Calculated properties

Nb_5 cluster supported on a WS2 monolayer, lowest-energy geometry found, no chemical reaction with the support; rev-vdW-DF2 (remark: the same calculation in r2SCAN+rVV10 missed its lab check); energy per atom relative to the bulk metal 2.42 eV; energy to split into adsorbed clusters of 3 and 2 atoms 3.73 eV
Si(110), with one H on each top Si atom, etch step H2O2(g) → H2O (near the surface, with no covalent bond to it) + O (on the site's own Si and its neighbour H), with the surface's Si-H parted (the first reaction of H2O2 near the Si-Si back bond of (*Si)(*SiH)2SiH), 1.25 nm² cell; HSE06-D3(BJ)//r2SCAN+rVV10 with a ωB97M-V cluster correction (remark: not checked against measurements); adsorption energy before reaction (negative if bound) -0.17 eV; reaction energy (from the separated reactants to the product) -4.48 eV
Si3H8 adsorbed on Si-terminated PtSi(011) (axes b < a < c) precovered with 3.8 CH2CHCH2 per nm², A = 1.58 nm²; rev-vdW-DF2 (remark: this method missed its lab check on clean surfaces); adsorption energy (negative if bound) -0.48 eV; change in adsorption energy from the clean surface (positive if weaker) 0.00 eV
gas-phase dissociative electron attachment e⁻ + InCl2(hfac) → InCl(hfac)⁻ + Cl, hfac: hexafluoroacetylacetonato; ωB97M-V//ωB97X-D3(BJ) (remark: not checked against measurements); thermochemical threshold energy at 0 K 0.35 eV
α-cristobalite SiO2(101) with 4.9 single silanols per nm², band of the C-C stretch of CH bonded to two C and Ru (the lower in wavenumber of 2 such; one mode per cell) at the reacting site before the step O-Ru(C5H5)* + HCOOH → O-Ru(O2CH)* + CpH (earlier: RuCp2 binds at O-H and loses Cp as CpH), 1.6 nm² cell; rev-vdW-DF2 (remark: not checked against measurements); infrared intensity (per cell, field normal to the surface) 5.3 km/mol
amorphous InGaZnO_x (In/Ga/Zn molar ratio 2/1/3), Zn atom (bonded to 4 O at 1.90 to 1.98 Å), quenched, defect-free, sample ID 7; r2SCAN with semicore states (remark: such values missed their lab check; a learned potential made the glass); quadrupole coupling C_Q of ⁶⁷Zn 10.8 MHz
H-passivated InN(000-1), reaction H* + H* → H2(g) (recombinative desorption) at two neighbouring top atoms (N-H and N-H), 0.75 ML H coverage, 1.30 nm² surface cell; r2SCAN+rVV10; zero-point correction to the activation barrier -0.36 eV; zero-point correction to the reaction energy (to the separated products) -0.36 eV
the gas-phase protolysis Nb(CH3)3Cl2 + N2H4 → Nb(NH2NH)(CH3)3Cl + HCl; ωB97X-D3(BJ); activation entropy at 298 K and 1 bar (from separated reactants, singlet path) -177.5 J/(mol K); zero-point contribution to the activation enthalpy (from separated reactants, singlet path) -5.1 kJ/mol
W monomer on Al(111) with a quarter of the first-layer atoms replaced by Cu; r2SCAN+rVV10 (remark: the adatom is metastable, as it's lower once it enters or rearranges the surface; the added element's arrangement is assumed); energy change on exchange with a surface atom -3.277 eV
MgZnO2 (space group Pmc21), Bi on Mg's site, an ordered alloy; DD-RSH-CAM + a hydrogenic model with r2SCAN's band mass (remark: spin-orbit coupling matters here, and is left out; the host's gap may be too wide); transition level above valence band (+1/0) 5.65 eV; transition level below conduction band (+1/0) 0.08 eV
O vacancy with added NH near the interface of orthorhombic HfO2(100) on amorphous SiO2, in o-HfO2, 0.7 Å away from interface 1; HISS (remark: one site in one model; a lower state of another sort isn't counted; not checked against measurements); passivation reaction energy (negative if exothermic) exchanging atoms with N2 molecules and H2 molecules (Fermi level at mid-gap of orthorhombic HfO2) 0.37 eV; passivation reaction energy (negative if exothermic) from NH3, releasing H2 (Fermi level at mid-gap of orthorhombic HfO2) 1.60 eV
tantalum monocarbide (space group Fm-3m), unsupported (100) film with a thickness of 1.34 nm, made, number of atomic layers: 6, T: 300 K, transport axis: [011]; RPBE on rescaled r2SCAN geometries (remark: not checked against measurements); ballistic conductance per width 16.8 G₀/nm; ballistic conductance per cross-sectional area 0.962 ×10¹⁵ S/m²; ratio to the bulk's ballistic conductance per area 0.909; ratio to the bulk's conductivity (at the same constant relaxation time) 0.829